reaction MoCp(CO)2(NO)* → MoCp(CO)(NO)* + CO* on Mo(110) precovered with 11.4 H per nm², supercell area of 1.75 nm² by RPBE//rev-vdW-DF2 (remark: the barrier may be too high, as the path starts above the reactants' lowest state) => E_TS relative to the gas-phase reactant -1.35 eV, TS energy shift, covered minus clean surface, gas-referenced 1.57 eV
a-Ta2O5 slab with 4.7 surface OH per nm², reaction HfCl4 → HfCl3* + Cl*, surface cell area 1.27 nm² by r²SCAN+rVV10 (remark: this method missed its lab check on barriers; an unconfirmed saddle; one patch of a glass that a learned potential made; the slab has a lower form) => activation energy E_a referenced to the adsorbed state 0.66 eV, ΔE_TS (vs. separated reactants) -1.56 eV
the reaction CH3OH* → CH2OH* + H* on Pt(111) by harmonic transition-state theory on optB88-vdW//rev-vdW-DF2 (remark: the same calculation in rev-vdW-DF2 missed its lab check on barriers) => decadic logarithm of the forward rate coefficient in s⁻¹ at 200 °C 6.4, decadic logarithm of the forward rate coefficient in s⁻¹ at 300 °C 7.5, decadic logarithm of the forward rate coefficient in s⁻¹ at 400 °C 8.3, log10 of the reverse rate constant in s⁻¹ at 300 °C, per site at unit coverages 5.2, reactive sticking coefficient at 300 °C (log10) -3.6
half-Heusler MgPtSb (F-43m), r²SCAN geometry by HSE06 + Boltzmann transport with a constant mean free path (remark: the same calculation in r2SCAN missed its lab check) => apparent carrier density 1/(e·abs(⟨R_H⟩)) at 295 K 2.57 ×10²² cm⁻³, Hall mobility μ_H at 295 K per nanometer of mean free path 2.12 cm²/Vs
aqueous cleavage of the Si-O bond of Si(OH)2-O in the ring Si(OH)2O(Si(OH)2O) (a cluster model of strained SiO2) by HF, plus 3 explicit H2O, etchant conc. 1 M, proceeding associatively by r²SCAN-D4/SMD//B3LYP-D4 (remark: this method missed its lab check; in ωB97M-V/SMD it lies below a neighboring minimum, so is no barrier from that side) => G_rel of transition state 2 (H transfer and Si–O bond rupture, 25 °C, zero at the isolated reactants) -35.1 kJ mol⁻¹
adsorbed H2S on fluorinated bixbyite-phase Y2O3(111) with an F density of 9.3 nm⁻², intact molecule, surface coverage 0.52 nm^-2 by RPBE-D3//r²SCAN+rVV10 (remark: not checked against measurements; one of several forms of this termination; at best metastable, as a reacted form is lower in r2SCAN+rVV10) => E_ad (negative values indicate attraction to the surface) -0.39 eV
TaCl5 on the 2×1 reconstructed Si(100) surface terminated by one F per dimer atom, intact molecule, surface coverage 0.85 nm^-2 by HSE06-D3//r²SCAN+rVV10 (remark: not checked against measurements) => E_ad (negative values indicate attraction to the surface) -0.82 eV
amorphous In-Zn-O with In:Zn = 5:1, O atom (bonded to 4 In; 2.96 Å from the defect) at an O vacancy holding two H (charge 0; as two H on metals; the missing O was bonded to 4 In and 1 Zn; nearest metals Zn at 1.7 Å, In at 2.4 Å, In at 2.6 Å, In at 2.7 Å and In at 2.7 Å) by HSE06 on r²SCAN geometries (remark: such values missed their lab check; a learned potential made the glass) => ¹⁷O quadrupole coupling constant (C_Q) -1.96 MHz
one H2 molecule on free-standing monolayer 1H-MoS2 with O in place of one S of the upper face by HSE06-D3(BJ) on r²SCAN+rVV10 geometries (remark: r2SCAN+rVV10 missed its lab check on the few such cases measured) => adsorption energy (in its physisorption well on the upper side, negative if bound) -0.107 eV
amorphous SiO2 with an areal fluorine density of 4.1 atoms/nm², etch step (*O)SiF3 + FNO(g) → *ONO + SiF4(g) (FNO breaking the last Si-O back bond; once the site has reacted with 1 HF), surface Si with pre-reaction bonds to F of 1.56, 1.57 and 1.57 Å and to O of 1.61 Å, of which the 1.61 Å one breaks, lateral cell area 1.45 nm² by transition-state theory on r²SCAN+rVV10 (remark: this method missed its lab check on barriers; a lower path may exist; one patch of a glass that a learned potential made; one site of one small amorphous model; the surface is metastable, as it has a lower form) => log10 reaction rate (s⁻¹ per free site, from gas, 1 Torr, 25 °C) -1.9, log10 reaction rate (s⁻¹ per free site, from gas, 1 Torr, 250 °C) -0.9, log10 reaction rate (s⁻¹ per free site, from gas, 1 Torr, 600 °C) -0.1, common logarithm of the rate coefficient in s⁻¹ for crossing the barrier from the adsorbed state at 25 °C 5.0, common logarithm of the rate coefficient in s⁻¹ for crossing the barrier from the adsorbed state at 250 °C 7.2
second transition state in the aqueous oxidation of the Si-Si bond of SiH2(OH)-Si(GeH3)3 (a cluster model of SiGe) by peracetic acid, 3 further explicit waters, etchant at 1 mol/L, multistep oxidation; at this point: Si-O forms, Si-Si breaks and O-O breaks by ωB97M-V/SMD//B3LYP-D4 => Si-Si WBO (bond to leaving group) 0.75, q_IAO(central Si) 1.02 e, net atomic charge of the leaving Si from IAO population analysis -0.09 e
a-Al2O3 slab with 7.2 surface OH per nm², Mo(CO)6 adsorbed on a full inhibitor layer of butyl(dimethylamino)dimethylsilane (bound by SiMe2(nBu)(NMe2) + H* → SiC6H15* + C2H7N; 2.7 per nm²), surface cell area 1.11 nm², p = 10 Pa by transition-state theory on r²SCAN+rVV10 (remark: not checked against measurements; one patch of a glass that a learned potential made; the slab has a lower form; with estimated vibrations) => lg θ_eq for molecular adsorption at 250 °C, with no reactions considered -8.7
the reaction Ni(EtCp)2(g) + 2 SiH4(g) → NiSi2(s) + 2 EtCpH(g) + 3 H2(g), EtCpH: 1-ethylcyclopentadiene by RPBE//rev-vdW-DF2 (remark: this method missed its lab check, putting depositions too far uphill) => ΔE_rxn (electronic) -2.07 eV, Gibbs free energy of reaction at 200 °C and 1 bar partial pressure of each gas -3.09 eV, Gibbs free energy of reaction at 300 °C and 1 bar partial pressure of each gas -3.31 eV, Gibbs free energy of reaction at 400 °C and 1 bar partial pressure of each gas -3.53 eV
monoclinic zirconia (P2_1/c), sulfur substituting for oxygen (S_O), at the O site with 3 Zr neighbors (average distance 2.09 Å), spin moment 0 μB in the +6 charge state and 1 μB in the +5 charge state, with the +5 charge state in a metastable structure by HISS (remark: it has rearranged away from the named sites; one charge is never the lowest (negative U); an unsure charge correction; such values missed their lab check) => reorganisation energy λ for q = +6, starting at the q = +5 equilibrium geometry 1.07 eV, Huang-Rhys parameter for charge state +6, from the relaxed geometry of charge state +5 21, ħΩ (charge +6, +6/+5 configuration coordinate) 43 meV, reorganisation energy λ for q = +5, starting at the q = +6 equilibrium geometry 0.87 eV, Huang-Rhys parameter for charge state +5, from the relaxed geometry of charge state +6 18, ħΩ (charge +5, +6/+5 configuration coordinate) 41 meV
Cs + Bi system (two neutral atoms in free space), lowest-energy state found, μ > 0 for Bi(δ+) polarity by scalar-relativistic r²SCAN => electric dipole moment at an internuclear distance of 2.6 Å -7.38 D, electric dipole moment at an internuclear distance of 2.8 Å -7.95 D, electric dipole moment at an internuclear distance of 3 Å -8.89 D
electron-impact fragmentation of GaCl2I gas into the cation GaCl2⁺ and the atomic anion I⁻ by PBE0-D3(BJ)//ωB97X-D3(BJ) (remark: not checked against measurements) => reaction threshold energy from thermochemistry at 0 K 8.11 eV
W adatom overlayer on Si-terminated WSi2(112) (tetragonal phase), supercell area of 1.24 nm² by r²SCAN+rVV10//rev-vdW-DF2 (remark: not checked against measurements; the surface itself rearranges; at best metastable in rev-vdW-DF2; lies above a mixture of thinner and denser layers in rev-vdW-DF2) => average formation energy per adsorbate with respect to solid W, 6.4 adsorbates/nm² 1.20 eV
amorphous Al2O3 layer on beta-Ga2O3(-201), O atom (bonded to 3 Al at 1.74 to 1.93 Å; 2.8 Å from the defect's centre; 3.5 Å into the amorphous Al2O3 from the interface) at an O vacancy (charge 0; 5.4 Å into the amorphous Al2O3 from the interface) in a stack by HSE06 ΔSCF (remark: atoms' shifts narrowly missed their lab check; one small model of the interface; the glass has partly ordered) => defect-induced shift in the O 1s binding energy of the same atom -0.28 eV
InGaZnO4 in the amorphous state, O atom (neighbours Ga at 1.91 Å (which has 4 O), Zn at 2.09 Å (5 O), Zn at 2.12 Å (4 O), In at 2.17 Å (5 O); 2.63 Å from the defect) at an O vacancy holding one H (charge +1; as H on metal; the missing O was bonded to 2 In and 2 Zn; nearest metals In at 2.0 Å, Zn at 2.2 Å, Zn at 2.2 Å, In at 2.6 Å and Zn at 3.2 Å) by LAK ΔSCF on r²SCAN geometries (remark: not checked against measurements; a learned potential made the glass; without the cell's charged background, about 0.2 eV higher per unit of positive charge) => E_B(O 1s) − ⟨E_B(O 1s, defect-free film)⟩ 0.47 eV
HfZrO4 (P21), Cu on Zr's site, an ordered alloy, with the pure elements as reservoirs by HSE06 (remark: a hybrid suits this metal reservoir poorly; not checked against measurements) => ΔH_f (E_F = E_VBM + E_g/2) 9.00 eV, lowest-formation-energy charge state at midgap -2 e, E_f(q = +3, E_F = E_VBM) 9.34 eV, E_f(q = +1, E_F = E_VBM) 10.85 eV, E_f(q = -1, E_F = E_VBM) 13.33 eV, E_f(q = -2, E_F = E_VBM) 14.74 eV
an O vacancy near the interface of amorphous SiO2 on β-Ga2O3(-201), 1.4 Å into the amorphous SiO2 from interface 1, at a site bonded to 2 Si by HSE06 (remark: one site in one model; a metastable level; not converged with the cell's size; this method missed its lab check; includes rebonding) => ΔQ = (Σ m_i ΔR_i²)^½ between charge states +2 and +1 17.5 amu^½ Å
HF2⁻-induced cleavage in water of the Si–Ge bond in a Si(OSiH3)(GeH3)2-GeH3 cluster representing SiGe below its native oxide layer, plus 3 explicit H2O, etchant conc. 1 M, proceeding associatively by ωB97M-V/C-PCM//B3LYP-D4 (remark: this method missed its lab check; no saddle was found, so a constrained structure stands in for it) => free energy of the second transition state (Si–Ge bond breaking) relative to the isolated reactants at 25 °C 63.2 kJ mol⁻¹
amorphous 1:1:2 indium-gallium-zinc oxide, H atom (neighbours Zn at 1.75 Å (which has 5 O); nearest O at 2.28 and 2.49 Å) with the most spin in its sphere at interstitial H (charge 0; as H on metal; nearest metals Zn at 1.7 Å, Zn at 2.3 Å, In at 2.7 Å, Ga at 2.7 Å and Zn at 3.0 Å) by LAK on r²SCAN geometries (remark: a learned potential made the glass; this form is never the stable one in HSE06) => s-channel spin population in the atom's projector augmented-wave sphere 0.259 electrons
initially bare wurtzite ZnO(10-10) after O → 2 F substitution of 1.5 O per nm², reaction O(surface) + F2(g) → 2 F(surface) + 1/2 O2(g), 1.34 nm² supercell by rev-vdW-DF2//r²SCAN+rVV10 (remark: not checked against measurements) => coverage-averaged reaction energy, 0 → this coverage -4.50 eV
fully strained (unrelaxed in-plane) epitaxial Ag layer on Pt(100), film thickness of 3 monolayers by r²SCAN+rVV10 => electronic work function (EWF) 4.34 eV, minimum first-layer–substrate Pt distance 2.86 angstrom, first-layer Bader charge per atom 0.13 e, magnitude of the topmost atomic layer's Hirshfeld magnetic moment per atom (spin only) 0.00 Bohr magnetons, d-band center (ε_d) of the topmost layer relative to E_F -4.42 eV
NH2/NH-terminated amorphous Si3N4 (4.3 NH2/nm², 4.3 NH/nm²), reaction [C5H7O2]* + Ru(dmbd)(CO)3 → [C5H7O2]Ru(dmbd)(CO)2* + CO (Ru(dmbd)(CO)3 = tricarbonyl(2,3-dimethylbutadiene)ruthenium) at a full inhibitor layer of acetylacetone (enol) (bound by Hacac + NH2* → C5H7O2* + NH3; 3.4 per nm²), surface cell area 1.16 nm² by r²SCAN+rVV10 (remark: an unconfirmed saddle; one patch of a glass that a learned potential made; the slab has a lower form) => Bader net atomic charge of the reacting O at the saddle point -1.20 e, Bader net atomic charge of the reacting Ru at the saddle point 0.90 e, Bader net atomic charge of the reacting C at the saddle point 1.07 e
antipolar Pbca phase of HfO2 with 3.12% Sn substitution on the cation sublattice, fully relaxed, single Hf31SnO64 SQS by r2SCAN (remark: not checked against measurements) => calculated VBM–CBM gap (counting any defect levels) 4.56 eV
gas-phase reaction AlCl2(OMe) → AlCl2 + OMe by r²SCAN-D4//PBE0-D3(BJ) (remark: not checked against measurements) => enthalpy of bond dissociation at 298 K 438.8 kJ mol⁻¹
gas-phase abstraction Ru(CH2CHCHCH2)(PhEt) + H → Ru(cyclo[C(CH2CH2)CHCHCHCHCH])(CH2CHCHCH2) + H2, PhEt: ethylbenzene by transition-state theory with Eckart tunneling on PBE0-D3(BJ)//ωB97X-D3(BJ) (remark: not checked against measurements) => log10 k at 100 °C (high-pressure limit, k in cm³ molecule⁻¹ s⁻¹) -14.9, log10 k at 200 °C (high-pressure limit, k in cm³ molecule⁻¹ s⁻¹) -14.1, log10 k at 300 °C (high-pressure limit, k in cm³ molecule⁻¹ s⁻¹) -13.6, log10 k at 400 °C (high-pressure limit, k in cm³ molecule⁻¹ s⁻¹) -13.1
amorphous In-Ga-Zn oxide (In:Ga:Zn = 2:1:1), 18 Ga atoms, defect-free, quenched sample 1 by HSE06 on r²SCAN geometries (remark: such values missed their lab check; a learned potential made the glass) => absolute gallium-71 quadrupolar coupling C_Q averaged over all gallium atoms 17.1 MHz, ⁷¹Ga QCC C_Q (mean magnitude over the 11 atoms with oxygen coordination number 4) 17.5 MHz, ⁷¹Ga QCC C_Q (mean magnitude over the 6 atoms with oxygen coordination number 5) 18.0 MHz
MoNBr3 adsorbed on the Mo/N-terminated (001) surface of β-Mo2N by optB88-vdW//rev-vdW-DF2 (remark: the same calculation in rev-vdW-DF2 missed its lab check) => formation energy referenced to solid Mo and gas-phase HBr, NH3 and H2 -5.74 eV
the aqueous cleavage of the Zr-O bond of Zr(OH)3-OZr(OH)3 (a cluster model of ZrO2) by HO2⁻ (keeping its O-O bond), 3 further explicit waters, etchant at 1 mol/L, a path on which the metal first binds the new group by r²SCAN-D4/SMD//B3LYP-D4 (remark: this method missed its lab check; includes the metal's uptake of water; the metal may hold too few waters; forms with a further bridge, which can be much lower, were left out) => Gibbs free energy of association of the separated reactants into the reactant complex at 25 °C -69.8 kJ mol⁻¹, Gibbs free energy of the first intermediate (bond intact, new non-water ligand on the metal) relative to the separated reactants at 25 °C -83.8 kJ mol⁻¹, ΔG(separated reactants → TS2) at 25 °C (H transfer) -84.8 kJ mol⁻¹, ΔG(IM2) relative to isolated reactants (bond unbroken, new metal-bound group other than H₂O, T = 25 °C) -99.2 kJ mol⁻¹, G_rel of TS3 (Zr–O formation + H transfer, 25 °C, zero at isolated reactants) -78.1 kJ mol⁻¹, Gibbs energy ΔG at 25 °C of the third intermediate referenced to the separated reactants (uncleaved bond, new ligand other than water at the metal centre) -118.3 kJ mol⁻¹